Relaxed structures from a DFT study of the reaction H2* → 2 H* on Co/Si-terminated CoSi(100) precovered with 8.5 Cl per nm²

They can include metastable forms and reference structures, such as a clean host or a free molecule. Learned potentials proposed many of the starting structures, and made any amorphous part.

A slab (Cl10Co48Si48), relaxed in rev-vdW-DF2 with the first 48 atoms held:
106
Lattice="12.4992 0 0 -3.1248 9.3744 0 0 0 22.5" pbc="T T F"
Co 0 2.219 6
Co 6.25 2.219 6
Co 3.125 5.344 6
Co 9.374 5.344 6
Co 0 8.469 6
Co 6.25 8.469 6
Si 0.983 0 6.055
Si 7.232 0 6.055
Si 4.107 3.125 6.055
Si 10.357 3.125 6.055
Si 0.983 6.25 6.055
Si 7.232 6.25 6.055
Si 4.687 0.58 6.874
Si 10.937 0.58 6.874
Co 2.468 1.562 6.929
Co 8.718 1.562 6.929
Si 1.562 3.704 6.874
Si 7.812 3.704 6.874
Co -0.657 4.687 6.929
Co 5.593 4.687 6.929
Si -1.562 6.829 6.874
Si 4.687 6.829 6.874
Co 2.468 7.812 6.929
Co 8.718 7.812 6.929
Co 4.687 2.468 8.21
Co 10.937 2.468 8.21
Co 1.562 5.593 8.21
Co 7.812 5.593 8.21
Co -1.562 8.718 8.21
Co 4.687 8.718 8.21
Si 0.58 1.562 8.264
Si 6.829 1.562 8.264
Si 3.704 4.687 8.264
Si 9.954 4.687 8.264
Si 0.58 7.812 8.264
Si 6.829 7.812 8.264
Co 5.344 0 9.139
Co 11.594 0 9.139
Si 3.125 0.983 9.084
Si 9.374 0.983 9.084
Co 2.219 3.125 9.139
Co 8.469 3.125 9.139
Si 0 4.107 9.084
Si 6.25 4.107 9.084
Co -0.906 6.25 9.139
Co 5.344 6.25 9.139
Si 3.125 7.232 9.084
Si 9.374 7.232 9.084
Co -0.008 2.218 10.432
Co 6.271 2.232 10.421
Co 3.139 5.342 10.417
Co 9.386 5.325 10.421
Co 0.022 8.478 10.396
Co 6.275 8.489 10.415
Si 0.988 0.008 10.468
Si 7.238 0.013 10.472
Si 4.101 3.121 10.486
Si 10.356 3.107 10.542
Si 0.986 6.225 10.478
Si 7.237 6.224 10.489
Si 4.699 0.547 11.31
Si 10.975 0.551 11.315
Co 2.494 1.536 11.322
Si 7.807 3.703 11.344
Co -0.631 4.665 11.311
Co 5.623 4.652 11.348
Si -1.531 6.806 11.284
Si 4.712 6.781 11.303
Co 8.739 7.748 11.307
Co 2.479 7.762 11.31
Co 8.718 1.567 11.433
Si 1.516 3.662 11.381
Co -1.528 8.724 12.522
Co 4.698 8.683 12.516
Co 4.691 2.442 12.561
Co 1.632 5.61 12.591
Co 7.853 5.622 12.614
Co 10.889 2.377 12.718
Si 10.028 4.684 12.744
Si 6.814 7.778 12.742
Si 0.573 7.853 12.726
Si 0.633 1.514 12.76
Si 6.799 1.562 12.78
Si 3.744 4.646 12.774
Co 2.283 3.034 13.447
Co -0.858 6.213 13.422
Co 8.492 9.242 13.395
Co 2.253 9.282 13.403
Co 8.411 3.157 13.505
Co 5.379 6.127 13.504
Si 3.242 7.129 13.52
Si 9.545 7.156 13.522
Si 9.451 0.753 13.572
Si 3.243 0.905 13.708
Si 6.172 3.932 13.768
Si 0.559 4.582 14.309
Cl -0.889 2.984 14.848
Cl 8.692 4.493 15.214
Cl 2.553 8.052 15.385
Cl 8.857 8.093 15.404
Cl 8.776 0.967 15.551
Cl 5.646 6.609 15.58
Cl 2.717 0.461 15.707
Cl 5.623 3.244 15.696
Cl 2.096 3.785 15.658
Cl -0.39 6.062 15.687
